gas-phase dissociative ionization e⁻ + SiMe2(OSiH3) → SiMe(OSiH3)⁺ + CH3 + 2 e⁻ / PBE0-D3(BJ)//ωB97X-D3(BJ) (remark: not checked against measurements) / thermodynamic threshold (T = 0 K): 10.20 eV
gas-phase dissociative ionization e⁻ + ZrPhCl3 → ZrCl3⁺ + Ph + 2 e⁻ / B2GP-PLYP-D3(BJ)//ωB97X-D3(BJ) (remark: not checked against measurements) / thermodynamic threshold (T = 0 K): 11.42 eV